At the PBE0-D4//rev-vdW-DF2 level, solid Pd(C9H12F6NO2)2 (C9H12F6NO2 has SMILES COCCN=C(C)CC([O-])(C(F)(F)F)C(F)(F)F) (molecular crystal, space group P-1, 1 formula unit per primitive cell) (remark: the same calculation in rev-vdW-DF2 missed its lab check on differences between like compounds; melting and decomposition are ignored; this method overstates metal-organics' vapor pressures, on average over tenfold) shows a log₁₀[p_vap(25 °C)/Pa] of -3.9, a log₁₀[p_vap(175 °C)/Pa] of 3.8, a log₁₀[p_vap(225 °C)/Pa] of 5.3, a log₁₀[p_vap(275 °C)/Pa] of 6.5 and a temperature for a sublimation pressure of 1 Torr of 404 K.

At the r2SCAN-D4//rev-vdW-DF2 level, solid Ni(C7H14NS2)2 (C7H14NS2 has SMILES CCCCN(CC)C(=S)[S-]) (molecular crystal, space group P21/c, 2 formula units per primitive cell) (remark: the same calculation in rev-vdW-DF2 missed its lab check on differences between like compounds; melting and decomposition are ignored; this method overstates metal-organics' vapor pressures, on average over tenfold; a very soft mode may overstate the entropy and pressure) shows a log₁₀[p_vap(25 °C)/Pa] of -9.2, a log₁₀[p_vap(200 °C)/Pa] of 1.9, a log₁₀[p_vap(250 °C)/Pa] of 3.7, a log₁₀[p_vap(300 °C)/Pa] of 5.2 and a temperature for a sublimation pressure of 1 Torr of 479 K.

According to PBE0-D4//rev-vdW-DF2, solid Co(C7H10N2)2(C8H5F3NO)2 (C7H10N2 has SMILES CN(C)c1ccncc1, C8H5F3NO has SMILES [O-]C(=Cc1ccccn1)C(F)(F)F) (molecular crystal, space group P-1, 1 formula unit per primitive cell) (remark: the same calculation in rev-vdW-DF2 missed its lab check on differences between like compounds; melting and decomposition are ignored; this method overstates metal-organics' vapor pressures, on average over tenfold; a free molecule has an imaginary mode; a very soft mode may overstate the entropy and pressure) has a log₁₀[p_vap(25 °C)/Pa] of -13.5, a log₁₀[p_vap(275 °C)/Pa] of 2.5, a log₁₀[p_vap(325 °C)/Pa] of 4.1, a log₁₀[p_vap(375 °C)/Pa] of 5.4 and a temperature for a sublimation pressure of 1 Torr of 538 K.

According to r2SCAN+rVV10//rev-vdW-DF2, solid Rh2(C11H19N2)4 (C11H19N2 has SMILES CC(C)(C)c1cc(C(C)(C)C)[n-]n1) (molecular crystal, space group C2/c, 2 formula units per primitive cell) (remark: the same calculation in rev-vdW-DF2 missed its lab check on differences between like compounds; melting and decomposition are ignored) has a log₁₀[p_vap(25 °C)/Pa] of -13.7, a log₁₀[p_vap(250 °C)/Pa] of 0.0, a log₁₀[p_vap(300 °C)/Pa] of 1.6, a log₁₀[p_vap(350 °C)/Pa] of 2.9 and a temperature for a sublimation pressure of 1 Torr of 592 K.

At the r2SCAN+rVV10//rev-vdW-DF2 level, solid GeBr4 (molecular crystal, space group P21/c, 4 formula units per primitive cell) (remark: the same calculation in rev-vdW-DF2 missed its lab check on differences between like compounds; melting and decomposition are ignored) shows a log₁₀[p_vap(-50 °C)/Pa] of -0.1, a log₁₀[p_vap(0 °C)/Pa] of 2.4, a log₁₀[p_vap(25 °C)/Pa] of 3.3, a log₁₀[p_vap(50 °C)/Pa] of 4.0 and a temperature for a sublimation pressure of 1 Torr of 267 K.

According to r2SCAN-D4//rev-vdW-DF2, solid Zr(C8H13O3)4 (C8H13O3 has SMILES CC([O-])=CC(=O)OC(C)(C)C) (molecular crystal, space group I41/a, 2 formula units per primitive cell) (remark: the same calculation in rev-vdW-DF2 missed its lab check on differences between like compounds; melting and decomposition are ignored; this method overstates metal-organics' vapor pressures, on average over tenfold; a very soft mode may overstate the entropy and pressure) has a log₁₀[p_vap(25 °C)/Pa] of -8.1, a log₁₀[p_vap(200 °C)/Pa] of 3.0, a log₁₀[p_vap(250 °C)/Pa] of 4.8, a log₁₀[p_vap(300 °C)/Pa] of 6.2 and a temperature for a sublimation pressure of 1 Torr of 452 K.

According to r2SCAN+rVV10//rev-vdW-DF2, solid Ni(C4H11NO)(acac)2 (C4H11NO has SMILES CN(C)CCO) (molecular crystal, space group P-1, 2 formula units per primitive cell) (remark: the same calculation in rev-vdW-DF2 missed its lab check on differences between like compounds; melting and decomposition are ignored) has a log₁₀[p_vap(25 °C)/Pa] of -7.9, a log₁₀[p_vap(125 °C)/Pa] of -1.1, a log₁₀[p_vap(175 °C)/Pa] of 1.2, a log₁₀[p_vap(225 °C)/Pa] of 3.0 and a temperature for a sublimation pressure of 1 Torr of 473 K.

According to r2SCAN+rVV10//rev-vdW-DF2, solid-phase HgCl₂ (molecular crystal, space group Pnma, 4 formula units per primitive cell) (remark: the same calculation in rev-vdW-DF2 missed its lab check on differences between like compounds; melting and decomposition are ignored) has a log₁₀[p_vap(25 °C)/Pa] of -2.8, a log₁₀[p_vap(50 °C)/Pa] of -1.6, a log₁₀[p_vap(100 °C)/Pa] of 0.3, a log₁₀[p_vap(150 °C)/Pa] of 1.8 and a temperature for a sublimation pressure of 1 Torr of 437 K.

According to r2SCAN-D4//rev-vdW-DF2, solid C12H28GeO4 (SMILES CC(C)[O][Ge]([O]C(C)C)([O]C(C)C)[O]C(C)C) (molecular crystal, space group I41/a, 2 formula units per primitive cell) (remark: the same calculation in rev-vdW-DF2 missed its lab check on differences between like compounds; melting and decomposition are ignored) has a log₁₀[p_vap(0 °C)/Pa] of 1.4, a log₁₀[p_vap(25 °C)/Pa] of 2.9, a log₁₀[p_vap(50 °C)/Pa] of 4.1, a log₁₀[p_vap(100 °C)/Pa] of 6.0 and a temperature for a sublimation pressure of 1 Torr of 285 K.

According to r2SCAN+rVV10//rev-vdW-DF2, solid-phase WF₆ (molecular crystal, space group Pnma, 4 formula units per primitive cell) (remark: the same calculation in rev-vdW-DF2 missed its lab check on differences between like compounds; melting and decomposition are ignored; the volume may be wrong, to judge by measurements) has a log₁₀[p_vap(-150 °C)/Pa] of -8.3, a log₁₀[p_vap(-100 °C)/Pa] of -2.0, a log₁₀[p_vap(-50 °C)/Pa] of 1.5, a log₁₀[p_vap(25 °C)/Pa] of 4.4 and a temperature for a sublimation pressure of 1 Torr of 237 K.

According to PBE0-D4//rev-vdW-DF2, solid Ru(C6H8)(C6H6) (C6H8 has SMILES C1=CCCC=C1) (molecular crystal, space group P212121, 4 formula units per primitive cell) (remark: the same calculation in rev-vdW-DF2 missed its lab check on differences between like compounds; melting and decomposition are ignored; this method overstates metal-organics' vapor pressures, on average over tenfold; a very soft mode may overstate the entropy and pressure) has a log₁₀[p_vap(25 °C)/Pa] of 1.3, a log₁₀[p_vap(50 °C)/Pa] of 2.4, a log₁₀[p_vap(100 °C)/Pa] of 4.2, a log₁₀[p_vap(150 °C)/Pa] of 5.5 and a temperature for a sublimation pressure of 1 Torr of 316 K.

According to r2SCAN+rVV10//rev-vdW-DF2, solid In(CH2tBu)2(acac) (CH2tBu has SMILES CC(C)(C)[CH2-]) (molecular crystal, space group P-1, 2 formula units per primitive cell) (remark: the same calculation in rev-vdW-DF2 missed its lab check on differences between like compounds; melting and decomposition are ignored) has a log₁₀[p_vap(25 °C)/Pa] of -3.5, a log₁₀[p_vap(50 °C)/Pa] of -1.8, a log₁₀[p_vap(100 °C)/Pa] of 0.9, a log₁₀[p_vap(150 °C)/Pa] of 2.9 and a temperature for a sublimation pressure of 1 Torr of 402 K.